Al2Te2Se (space group No. 36) was studied in r2SCAN+rVV10, where its ΔEf equals -0.7 eV/atom.

Al3AsP2 (space group No. 9) was studied in r2SCAN+rVV10, where its volume equals 21 A^3/atom.

Within r2SCAN+rVV10, CdSe2O5 (space group No. 15) is found to have a bulk modulus K of 45 GPa.

Within r2SCAN, Ni4Al3Ge (space group No. 146) is found to have a ρ of 6.65 g/cm^3, an E_compound − E_competing phases of 29 meV per atom and a density of states at the Fermi level of 0.24 per eV per atom.

Cr5CoSi2 (space group No. 115) was studied in r2SCAN, where its magnetic moment per atom equals 0.0 μ_B/atom.

Zn3BeSe4 (space group No. 121) was studied in HSE06, where its computed Eg^dir equals 3.04 eV and its computed band-gap energy (incl. SOC) equals 2.90 eV.

Na3TlCl4 (space group Pm-3m) was studied in HSE06, where its computed band gap equals 2.7 eV.

Within HSE06, Ca3SiO (space group R-3m) is found to have a ΔEf of -1.5 eV/atom.

IrPt (space group P4/nmm) was studied in r2SCAN, where its ρ equals 21.83 g/cm^3, its E_compound − E_competing phases equals 12 meV per atom, its energy of cohesion equals 6.36 eV/atom and its density of states at the Fermi level equals 1.16 per eV per atom.

Within r2SCAN+rVV10, Cs2WO4 (space group No. 5) is found to have a ΔEf of -2.4 eV/atom.

Within HSE06, Ca3GeS4 (space group Pmn21) is found to have a ΔEf of -1.8 eV/atom.

Cs2Ru8Ir4Al7Ge3Si2 (space group No. 139) was studied in r2SCAN, where its computed band gap equals 0.0 eV.